DFT results

Ir on Al's site in α-Al2O3 (space group R-3c) (charge +2, spin 1, about C1 symmetry, nucleus: Al with 6 O at 1.81 to 2.04 Å, 2.89 Å from the atom with the most spin) was studied in DD-PBE0 on HSE06 geometries (remark: the isotropic part lacks core polarization), where its a_iso(²⁷Al) equals 6.81 MHz and its ²⁷Al dipolar hyperfine coupling b (A_∥ = a_iso + 2b) equals 1.15 MHz.
Within HSE06, O on N's site next to Zr on Al's site in wurtzite AlN (space group P63mc) (charge 0, spin 1, about Cs symmetry, nucleus: Al with 3 N at 1.88 to 1.93 Å and 1 O at 1.97 Å, 2.76 Å from the atom with the most spin) (remark: the ground state is unsure; the isotropic part lacks core polarization) is found to have an a_iso(²⁷Al) of 25.6 MHz and a ²⁷Al dipolar hyperfine coupling b (A_∥ = a_iso + 2b) of 4.62 MHz.